Computed values

## GdNi2Ga (Pmma), (001) surface, sites: 1
RPA, on RPBE's structures results
adsorption energy of H in the RPA: -0.29 eV
adsorption energy of CO in the RPA: -0.32 eV
adsorption energy of H less that of CO in the RPA: 0.03 eV

## Cs2O2 (Immm)
r2SCAN+rVV10 results
formation energy: -1.23 eV/atom
lab value: formation enthalpy = -497.87 kJ/mol (298.15 K)

## SrGa4O7 (No. 15), Cl_i center
r2SCAN results
binding energy of one added Cl atom: -0.91 eV
volume that one added Cl atom takes up: 6.8 Å³
change of the cell's net moment with one Cl atom added: 1 μB

## 4H-SiC (P63mc), Zn on Si's site
the study of a defect (r2SCAN, against HSE06's band edges) results
defect's formation energy in mid-gap, under the growth that favours it: 3.37 eV
defect's formation energy in mid-gap on its cheapest site, under the growth that favours it: 3.37 eV